reaction Co(Me-amd)2(g) + 4 H2O2(g) → Co(s) + 4 CO2(g) + 4 HCN(g) + 11 H2(g), Me-amd: N,N'-dimethylacetamidinate by rev-vdW-DF2 (remark: this method missed its lab check, putting depositions too far uphill) → electronic energy change of the reaction, ΔE -3.63 eV, Δ_rG at 200 °C, p_i = 1 bar for every gas -14.49 eV, Δ_rG at 300 °C, p_i = 1 bar for every gas -16.24 eV, Δ_rG at 400 °C, p_i = 1 bar for every gas -18.01 eV
In2O3 (Ia-3) with Pb on 3.12% of the In sites (9.5×10²⁰ cm⁻³), periodic array of neutral dopants, site beside 6 O, at the undoped r2SCAN lattice, site symmetry 2, no spin-orbit coupling by LAK on r2SCAN geometries (remark: not checked against measurements) → theoretical undoped host band gap 1.913 eV
amorphous indium-gallium oxide (1:1 In:Ga), Ga atom (bonded to 5 O at 1.91 to 2.03 Å), defect-free, quenched sample 8 by r2SCAN (remark: such values missed their lab check; a learned potential made the glass) → NQCC C_Q for Ga-71 24.0 MHz, EFG asymmetry parameter η 0.47
the reaction MoH2Cp2* → MoHCp2* + H* on Si-terminated tetragonal MoSi2(112) precovered with 3.0 (Cp) per nm², 1.65 nm² cell by harmonic transition-state theory on r2SCAN+rVV10//rev-vdW-DF2 (remark: the same calculation in rev-vdW-DF2 missed its lab check on clean surfaces' barriers; the search may have missed a lower arrangement of the layer; any barrier to entering the layer is left out; may be too fast, as any rise to the separated fragments isn't counted) → log10 of the unblocked reaction probability per gas-surface encounter at 300 °C (no blocking by the layer) -2.5
Si(001)-(2×1) slab with the remaining surface sites passivated by hydrogen, band of the rock of GeH2 bonded to two Ge (mixed with the motion of the slab's own bonds; rock of GeH3 bonded to Ge; one mode per cell) at the reacting site after the step Ge2H6(g) → Ge2H5* + H* (at the two atoms of one dimer (bare Si and bare Ge)), 2.4 nm² cell by r2SCAN+rVV10 (remark: not checked against measurements; the product may have lower forms; less sure, as it couples to atoms that were held) → IR intensity per cell with the field normal to the surface 0.9 km/mol
CoSi2 [Fm-3m], one extra In atom, having taken the site of one Si, which it pushed off by r2SCAN → Δr(In, nearest ideal Si site) 0.04 Å
oxidative-addition intermediate for Pt(CH3)2(g) + PH3(g) → PtH(CH3)2(PH2)(g), singlet, with both the old and the new bonds by ωB97X-D3(BJ) → S − S(separated reactants) at 298 K and 1 bar -147.0 J/(mol K), sum of Hirshfeld charges on the atoms of the first reactant -0.07 e
(In + Sb)-doped rutile TiO2 (16-f.u. cell, Ti sites substituted with 1 In and 1 Sb), lowest arrangement found, stress-free, space group Fmm2, the ideal rutile cell's axes a ≤ b by LDA (remark: not checked against measurements; the rutile cell can't hold a distortion that may lower it) → lattice parameter a 4.580 Å, lattice constant b 4.580 Å, cell length c 2.954 Å, volume per formula unit 30.98 Å^3
4H-SiC [P63mc], P on Si's site next to a vacancy of C, on the hexagonal site of Si and the quasi-cubic site of C, net spin 0 μB at charge +3 and 1 μB at charge +2, in a metastable form at charge +2 by HISS (remark: the pair isn't bound at some charges) → ΔQ (+3/+2) 2.03 amu^½ Å, maximum ionic displacement between the +3 and +2 charge states 0.22 Å
rutile SnO2, Ga_Sn-Ta_Sn, charge +1, spin 1/2, about Cs symmetry, nucleus: Ta with 6 O at 1.90 to 2.06 Å, part of the defect, 4.83 Å from the atom with the most spin by r2SCAN on HSE06 geometries (remark: transition-metal guests' couplings missed their lab check; the isotropic part lacks core polarization; in a test radical the isotropic part was over 25% off the all-electron value) → ¹⁸¹Ta anisotropic hyperfine parameter b (A∥ = a + 2b) 0.07 MHz
reactant-side complex (gas-phase ligand exchange, Ga(C2H5)3 + SiH3N(CH3)2 → Ga(N(CH3)2)(C2H5)2 + SiH3CH2CH3), singlet by r2SCAN-D4//ωB97X-D3(BJ) (remark: not checked against measurements) → H − H(separated reactants) at 298 K -65.2 kJ/mol
first transition state in the aqueous cleavage of the Si-O bond of Si(CH2CH2CF3)(OH)2-OSiH3 (a cluster model of a low-k film or a silane's monolayer) by H3PO4, 3 further explicit waters, etchant at 1 mol/L, associative path; at this point: Si-O forms and 2 H transfers by ωB97M-V/SMD//B3LYP-D4 → Si-O Wiberg bond order (bond to the leaving group) 0.44, intrinsic atomic orbital partial charge on the central silicon atom 1.78 e, net atomic charge of the leaving O from IAO population analysis -0.92 e, Wiberg bond index (WBI) for the incipient Si–O bond 0.41
GaN, F_N-P_N, charge +1, spin 1/2, about C1 symmetry, nucleus: F with 3 Ga at 1.99 to 2.29 Å, part of the defect, 2.53 Å from the atom with the most spin by PBEsol on HSE06 geometries (remark: this charge is never the stable one; in a test radical the isotropic part was over 25% off the all-electron value) → a_iso(¹⁹F) 1058 MHz, axial component b of the fluorine-19 hyperfine interaction (A∥ = a_iso + 2b) 97.1 MHz
clean Ta(110), ordered monolayer of the carboxylic acid C12H24O3 (R-COOH → RCOO* + ½ H2, R = 11-hydroxyundecyl) by optB88-vdW on rev-vdW-DF2 geometries (remark: not checked against measurements; a small difference, which magnifies errors; at one density or more, a carboxylate has bent over, and binds through its carbon too) → ΔE_rxn per additional molecule for a coverage change from 3.72 to 4.35 nm⁻² (exothermic if negative) -3.4 eV, ΔE_rxn per additional molecule for a coverage change from 4.35 to 5.21 nm⁻² (exothermic if negative) -3.8 eV
otherwise H-covered Ge(001)-2×1, reaction PCl3(g) → PCl2* + Cl* (dissociative adsorption) at the two atoms of one dimer (bare Ge and bare Ge), 2.56 nm² cell by HSE06-D3(BJ)//r2SCAN+rVV10 with a ωB97M-V cluster correction (remark: not checked against measurements) → precursor-state adsorption energy before reaction (negative = bound) -0.90 eV, ΔE_rxn from the separated reactants to the product -2.49 eV
an extra Y atom in amorphous SiO2 with one OH group to six Si, charge +2, Fermi level at mid-gap, mean over cells' lowest sites by r2SCAN (remark: not checked against measurements; the glass is a bond-switching model) → solution energy referenced to bulk Y -0.90 eV, solution energy with a gas-phase Y atom as reference -5.01 eV
a free-standing (100) film of 6 cation layers cut from polar orthorhombic (Pca21) Hf0.5Zr0.5O2, polar axis c, Hf and Zr in alternate planes, 1×2 cell, bare, doped with 2 Sm for Hf and 1 O vacancy per 51 Å² cell, dopants in the middle layers by r2SCAN+rVV10 (remark: not checked against measurements; the doped film is only metastable; includes a rearrangement of a face; its sign can depend on which middle layer the dopants took) → vacuum-level step of the doped film minus that of the undoped film (each as the originally higher-level face minus the other) -0.46 eV
cubic BAs, Cr_B defect, net spin 2 μB at charge +1 and 3 μB at charge 0 by HSE06 (remark: may be a broken-symmetry spin state) → transition level ε(+1/0) measured from the VBM 0.30 eV, transition level ε(+1/0) measured down from the CBM 1.53 eV
amorphous indium-zinc oxide (1:1 In:Zn), O atom (bonded to 3 In and 1 Zn; 3.64 Å from the defect) at an O vacancy with one H 2.3 Å away (charge -1; as H on metal; the missing O was bonded to 1 In and 3 Zn; the metals nearest to the vacant site are In at 1.9 Å, Zn at 2.0 Å, Zn at 2.2 Å, Zn at 2.2 Å and In at 3.0 Å) by r2SCAN (remark: such values missed their lab check; a learned potential made the glass; it may ionize in a larger cell; metals trap two of the electrons, and in HSE06 such forms are almost never as stable as charge +1) → NQCC C_Q for ¹⁷O 2.39 MHz, EFG asymmetry parameter η 0.18
HfO2 on Si(001), O atom (bonded to 2 Hf at 1.90 to 2.03 Å with an angle of 127°; 4.1 Å from the defect's centre; 2.4 Å into the amorphous HfO2 from the interface) at an O vacancy (charge +1; spin moment 1 μB; 3.2 Å into the amorphous HfO2 from the interface) in a stack by r2SCAN ΔSCF on HSE06 geometries (remark: atoms' shifts narrowly missed their lab check; one small model of the interface; the mean of any spin-split line; not converged with the cell's size) → O 1s core-level shift relative to the same atom in the defect-free structure 0.56 eV
amorphous indium-zinc oxide (5:1 In:Zn), Zn atom (bonded to 5 O; 2.51 Å from the defect) at interstitial H (charge +1; as a hydroxyl; nearest metals Zn at 2.5 Å, Zn at 2.5 Å, In at 2.7 Å, In at 2.7 Å and In at 2.8 Å) by LAK on r2SCAN geometries (remark: such values missed their lab check; a learned potential made the glass) → ⁶⁷Zn C_Q -17.4 MHz
gas-phase protolysis MoH(CH3O)Cp2 + CH3OH → Mo(CH3O)2Cp2 + H2 by ωB97X-D3(BJ) → length of the newly formed Mo–O bond in the first product 2.01 Å, MBO of the newly formed Mo–O bond in product 1 0.82, Hirshfeld partial charge on the Mo atom of the first product 0.61 e, internuclear distance R(H–H) of the bond created in the second product 0.76 Å, MBO(H–H) for the new bond in product 2 1.00
(0001) surface of LaF3, ligand transfer F* + MoO2Cl2 → Cl* + MoO2FCl, which hands Cl to a top La atom (originally bonded to 9 F), 1.33 nm² cell by r2SCAN+rVV10 (remark: this method missed its lab check on barriers; a higher saddle may lie on the way; a lower path may exist) → reaction barrier with respect to the adsorbed reactant 0.20 eV, apparent activation barrier relative to the separated reactants -1.19 eV
Ti2CN [I41/amd], diffusion of titanium-site niobium via titanium vacancies, an ordered alloy by PBEsol on r2SCAN geometries (remark: not checked against measurements; activation energies built on it missed their lab check) → E_m along [100] 4.82 eV, upper bound on the migration barrier for three-dimensional diffusion 5.51 eV, energy of the highest solute–vacancy exchange transition state above the lowest-energy solute–vacancy pair 4.82 eV